Computed values

When a (101) slab of AlCr (P4/nmm) (film thickness 10.6 Å) is calculated with DFT (LDA), the electron work function is 4.11 eV.
When Te at the Cl position (TeCl) in Cl2H12O6Sr (P321) (on 1 of 4 sublattice sites) is calculated with PBEsol+SOC (remark: doubtful: the moment doesn't fit the electron count, so bands are partly filled on this k-mesh), the total spin magnetic moment of the cell is 0.845 Bohr magnetons, the maximum site-projected spin moment is 0.356 Bohr magnetons and the largest orbital moment magnitude on any atom is 0.034 Bohr magnetons.
We ran DFT-r2SCAN on a (11-20) slab of iridium(III) fluoride (R-3c) (film thickness 7.4 Å) and found that its electron affinity (EA) is 6.50 eV.
We ran DFT-PBEsol on a (11-20) slab of Al2C2CrNb3 (P3m1) (film thickness 7.6 Å) and found that its electron work function is 3.72 eV.
When GeTi2 (P6_3/mmc) is calculated with DFT-PBEsol, the enthalpy of formation is -0.64 eV atom⁻¹.
When S substituting for Te in RbGdTe4 (P4/nbm) (1 in 16) is calculated with DFT-r2SCAN, the calculated width of the largest electronic gap close to E_F is 0.376 eV and the calculated electronic gap between occupied and empty levels is 0.376 eV.
When the (010) surface of Rh4NiZn (C2/m) (11.8 Å film) is calculated with DFT-PBEsol, the electron work function is 4.43 eV.
We ran DFT-HSE06 on a neutral In-on-As antisite (next to 2 Al and 2 In) in In3AlAs4 (P-4m2) (32-atom cell, from the pure elements) (remark: doubtful: it includes the strain energy of another functional's geometry) and found that its ΔE_f is 3.01 eV.
When a neutral Hf antisite on the Zr site (HfZr) (site 1 of 2) in Hf2Se5Te3Zr2 (P3m1) (36-atom supercell) is calculated with r²SCAN+D3(BJ), the average outward displacement of the defect's nearest neighbors is -0.024 angstrom and the maximum host-atom displacement is 0.035 angstrom.
We ran r²SCAN+D3(BJ)-ATM on the (001) surface of K2TlCl3 (Immm) (20.0 Å film) and found that its ionization potential (IP) is 5.13 eV.
We ran DFT-r2SCAN on a (11-20) slab of BaInRh2 (R-3m) (film thickness 4.6 Å) and found that its density of electronic states g(E) within roughly 0.2 eV on either side of the Fermi level is 0.979 states/eV per atom.
We ran DFT-r2SCAN on Cd5ZnS3Te3 (Cm) and found that its length of lattice vector a is 16.17 angstrom, its cell length b is 4.353 angstrom and its c is 10.19 angstrom.
When S7Ta2TeW2 (P1) is calculated with r²SCAN+D3(BJ), the length of lattice vector a is 3.234 angstrom, the cell length b is 5.713 angstrom and the c is 13.12 angstrom.
We ran DFT-r2SCAN on Nb at the Sn position (NbSn) (site 1 of 2) in C2Ge2Si3Sn (Pm) (on 1 of 4 sublattice sites) and found that its density of electronic states g(E) within roughly 0.4 eV on either side of the Fermi level is 0.179 states/eV per atom.
When Sr2NiCu (R3m) is calculated with DFT-r2SCAN, the length of lattice vector a is 4.190 angstrom, the c is 23.63 angstrom, the density ρ is 4.125 g/cm3, the nearest-neighbor distance averaged over all atoms is 2.773 angstrom and the minimum distance between any two atoms is 2.419 angstrom.
When a (100) slab of CuInPt2 (I4/mmm) (film thickness 8.1 Å) is calculated with r²SCAN+SOC, the density of electronic states g(E) within roughly 0.2 eV on either side of the Fermi level is 0.419 states/eV per atom.
When Al at the Ni position (AlNi) in Hf4NiSi (P4/mcc) (on 1 of 4 sublattice sites) is calculated with DFT-r2SCAN, the ΔE_sub is 0.26 eV.
We ran HISS on WIr (Cmmm) and found that its density of electronic states g(E) within roughly 0.4 eV on either side of the Fermi level is 0.535 states/eV per atom.
We ran DFT-HSE06 on chalcopyrite GeSb2Zn and found that its direction-averaged hole mass m_h (harmonic mean) is 0.071 m_0.
When a (11-20) slab of AsCdGaS (R3m) (film thickness 16.2 Å) is calculated with DFT-PBEsol, the electron affinity (EA) is 4.23 eV.
We ran DFT (LDA) on As2Ga7PSb4 (Cm) and found that its calculated electronic gap between occupied and empty levels is 0.000 eV.
When Lu at the Y position (LuY) (11-fold site) in Bi2GaY6 (P31m) (on 1 of 18 sublattice sites) is calculated with AM05, the density of electronic states g(E) within roughly 0.4 eV on either side of the Fermi level is 1.373 states/eV per atom.
We ran DFT-HSE06 on Ca at the Mg position (CaMg) in MgNiP (P4/nmm) (on 1 of 16 sublattice sites) and found that its density of electronic states g(E) within roughly 0.4 eV on either side of the Fermi level is 0.355 states/eV per atom.
We ran DFT-HSE06 on a (100) slab of AgS4SrTa (P2_1/m) (film thickness 11.8 Å) and found that its calculated energy band gap is 2.76 eV.